Crystal & Space group & System & Functional & Remark & Result \\
\hline
amorphous InGaZnO$_4$ with 6.9 OH/nm² & - & band of the bend of OH bonded to Ga and In (mixed with the bend of OH bonded to two Zn; the lower in wavenumber of 2 such; one mode per cell) at the reacting site before the step O-SiH3* + H2O → O-SiH2(OH)* + H2 (earlier: SiH3(NiPr2) binds at O-H and loses NiPr2 as HNiPr2), 1.2 nm² cell & r2SCAN+rVV10 & such values missed their lab check in r2SCAN+rVV10; one small patch, and a learned potential made the glass & harmonic wavenumber 788 cm-1; harmonic wavenumber with D in place of H 571 cm-1 \\
adsorbate-free Ru(0001) & - & band of the C-O stretch of CO bonded to W (the higher in wavenumber of 2 such; one mode per cell) at the reacting site after the step W(CO)5* → W(CO)4* + CO* (earlier: W(CO)6 dissociates at its bond to CO), 1.0 nm² cell & r2SCAN+rVV10 & such values missed their lab check in r2SCAN+rVV10; the product may have lower forms & harmonic wavenumber 2100 cm-1 \\
amorphous SiO$_2$ with 4.1 OH/nm² & - & band of the Si-O stretch of OH bonded to Ru and Si (one mode per cell) at the reacting site before the step O-H* + O-Ru(EtCp)* → (O)2Ru* + EtCpH (earlier: Ru(EtCp)(dmpd) binds at O-H and loses dmpd as Hdmpd; dmpd = 2,4-dimethylpentadienyl), 1.5 nm² cell & rev-vdW-DF2 & such values missed their lab check in r2SCAN+rVV10; one small patch, and a learned potential made the glass & harmonic wavenumber 843 cm-1 \\
β-Si$_3$N$_4$(0001) with 6.0 NH$_2$/nm² and 6.0 NH/nm² & - & gain peak (mostly the scissor of NH2 bonded to Si; the higher in wavenumber of 2 such) in the infrared difference spectrum (after less before, reacting groups only, field normal to the surface, 20 cm-1 line width) of the step N-H* + HfBr4 → N-HfBr3* + HBr, 1.5 nm² cell & r2SCAN+rVV10 & such values missed their lab check in r2SCAN+rVV10; the product may have lower forms & harmonic wavenumber 1579 cm-1 \\
HfZrO$_4$ & Pc, no. 7 & H interstitial complexed with a W dopant on a Hf site (H$_{\mathrm{i}}$–W$_{\mathrm{Hf}}$), polar orthorhombic phase, Hf and Zr in alternate (001) planes, charge +1, C1 symmetry, local vibrational mode: the 2nd highest of 3, a bend or wag of H across its bond to O & HSE06 at r2SCAN's lattice & - & harmonic wavenumber 1017 cm-1 \\
zinc-blende GaAs & - & H interstitial complexed with a B dopant on a Ga site (H$_{\mathrm{i}}$–B$_{\mathrm{Ga}}$), charge -1, C3v symmetry, local vibrational mode: the 3rd highest of 4, 2-fold degenerate & HSE06 at r2SCAN's lattice & - & harmonic wavenumber (64-site cell, one k-point) 551 cm-1 \\
4H-SiC & P63mc & B on Si's site next to Mg on Si's site, 4H polytype, charge -2, C1 symmetry, local vibrational mode: the 3rd highest of 3, mostly of atoms other than the defect's B, in a phonon gap & RPBE at r2SCAN's lattice & its lab check passed, but had no case like this & harmonic wavenumber 651 cm-1 \\
wurtzite AlN & P6$_3$mc, no. 186 & Ca dopant on an Al site complexed with a B dopant on an Al site (CaAl–BAl), charge +1, C1 symmetry, local vibrational mode: the 2nd highest of 2 & HSE06 at r2SCAN's lattice & may lie within the host's longitudinal optical band & harmonic wavenumber 972 cm-1 \\
amorphous Al$_2$O$_3$ with 7.2 OH/nm² & - & band of the O-H stretch of hydrogen-bonded OH bonded to two Al (the lower in wavenumber of 2 such; one mode per cell) at the reacting site after the step O-H* + HfCl4 → O-HfCl3* + HCl, 1.1 nm² cell & rev-vdW-DF2 & such values missed their lab check in r2SCAN+rVV10; one small patch, and a learned potential made the glass; other bonds also changed, which the equation doesn't show; the product may have lower forms & harmonic wavenumber 2748 cm-1 \\
wurtzite ZnO & P6$_3$mc, no. 186 & Al dopant on a Zn site (AlZn), charge +1, C3v symmetry, local vibrational mode: the 2nd highest of 5, mainly a stretch of O-Al & RPBE at r2SCAN's lattice & its lab check passed, but had no case like this & harmonic wavenumber 685 cm-1 \\
Si(110) surface with all other sites capped by H & - & band of the antisymmetric C-H stretch of CH3 bonded to Si (2 modes per cell) at the reacting site after the step SiH3CH3(g) → SiH3* + CH3* (at two bonded surface atoms (bare Si and bare Si)), 1.3 nm² cell & rev-vdW-DF2 & the product may have lower forms & harmonic wavenumber (intensity-weighted mean) 3024 cm-1 \\
o-HfO$_2$ & Pca2$_1$, no. 29 & N dopant on an O site complexed with an Al dopant on a Hf site (NO–AlHf), charge +3, at a 3-fold site of O, C1 symmetry, local vibrational mode: the 2nd highest of 2, an asymmetric O-N-O stretch & HSE06 at r2SCAN's lattice & its lab check passed, but had no case like this & harmonic wavenumber 1047 cm-1 \\